DFT (PBEsol) gives a 2D form of Ge4SeS3 an alloy formation energy referenced to the corresponding GeSe and GeS sheets of 5.777 meV/atom.